r2SCAN with HSE06 band edges gives indium replacing cadmium in BiCdS2Br (space group C2/m) (site 2a at 0 0 0, in the growth that favours it most) a formation energy at the VBM for charge state +1 of -1.56 eV.

DFT-r2SCAN gives a Ba2Pd2Ga3(001) slab (space group C2/m) (outermost layer half a layer of Ga, subsurface Pd) a surface energy σ of 0.7 J/m².